Simulation summary

Formula	Space group	Case	Method	Remark	Result
Mg3Sc6Hf2Ti	Cmmm	-	HISS+SOC	-	calculated Eg 0.00 eV
MgHgTe2	P3m1	-	PET-MAD-S 1.6 (machine-learned potential)	-	atomic volume 34.7 Å³/atom
rhombohedral Hf₂GaSi₃	R3̄m	-	PBEsol	without LO-TO splitting	top zone-centre optical mode 411 cm^-1
tetragonal NbIr₂Cu	P4/mmm	-	PBEsol+DMFT	-	highest long-lived on-site d-electron moment in the paramagnetic (PM) phase 0.029 Bohr magnetons; max. instantaneous d moment 1.686 Bohr magnetons; quasiparticle mass renormalisation 1.037
monoclinic V₃Zn₆Al₂Ga	C2/m	-	HISS	-	near-Fermi-level density of states (DOS, window half-width ≈ 0.4 eV) 0.211 states/eV per atom
tetragonal LaTi₂Ga₂	I4/mmm	-	PBEsol+SOC	-	net magnetization 0.35 μ_B/atom
trigonal copper gallium diselenide	P3m1	in the CuInSe₂ lattice	HLE17	-	near-Fermi-level density of states (DOS, window half-width ≈ 0.2 eV) 0.182 states/eV per atom
hexagonal GdCuO₂	P6₃/mmc	at a pressure of 1.5 GPa	PBEsol	without LO-TO splitting	top zone-centre optical mode 731 cm^-1
monoclinic Ba₂Bi₂O₂Te₃	C2/m	-	r²SCAN	-	maximum zone-centre phonon frequency ω_max of the modelled cell 509.5 cm^-1
orthorhombic TaMo₃	Immm	-	PBEsol	-	atomic volume 15.8 Å³/atom
orthorhombic zinc silicon phosphide	Pna2₁	-	r²SCAN	-	lowest zone-center optical phonon frequency (negative if imaginary) 88.21 cm^-1
rhombohedral MgZrN₂	R3̄m	-2% biaxial strain parallel to (0001)	PET-OMat-S (machine-learned potential)	-	lattice thermal conductivity at 300 K, averaged over x, y and z 18.91 W/(m·K); κph(300 K) perpendicular to the c axis 22.16 W/(m·K); lattice thermal conductivity κL along c at 300 K 12.41 W/(m·K); mean phonon thermal conductivity κph at 300 K, excluding phonon-isotope scattering 19.69 W/(m·K)